LDA (VWN) predicts that a 2D form of silicon ditelluride (space group P-3m1, #164) (2L) has a density of electronic states g(E) within roughly 0.2 eV on either side of the Fermi level of 0.485 states/eV per atom.

DFT (PBEsol) predicts that a (110) slab of tantalum monocarbide (with a thickness of about 8 Å) has a density of electronic states g(E) within roughly 0.2 eV on either side of the Fermi level of 0.432 states/eV per atom.

DFT (PBE) predicts that a sheet of Janus PtSSe (space group P3m1) (4 layers) (remark: doubtful) has a density of electronic states g(E) within roughly 0.2 eV on either side of the Fermi level of 0.155 states/eV per atom.

DFT (PBEsol) predicts that the (101) surface plane of PtCuAl4 (space group P4/mmm, #123) (10.1 Å thick film) has a density of electronic states g(E) within roughly 0.2 eV on either side of the Fermi level of 0.399 states/eV per atom.

revPBE gives the (10-10) surface plane of IrCuAl2 (space group P6_3mc, #186) (7.2 Å thick film) a density of electronic states g(E) within roughly 0.2 eV on either side of the Fermi level of 0.492 states/eV per atom.

DFT (PBEsol) gives the (110) surface of Cd2SSe (space group P4/mmm) (11.1 Å film) (remark: doubtful) a density of electronic states g(E) within roughly 0.2 eV on either side of the Fermi level of 0.091 states/eV per atom.

DFT (PBE) gives CoCu3 (space group C2/c, #15) a density of electronic states g(E) within roughly 0.2 eV on either side of the Fermi level of 0.726 states/eV per atom, a spin polarization ratio near the Fermi energy of -54.03 % and a maximum local spin moment of 1.494 μB.

BLYP gives the (001) surface plane of B1 scandium phosphide (13.3 Å thick film) a density of electronic states g(E) within roughly 0.2 eV on either side of the Fermi level of 0.112 states/eV per atom.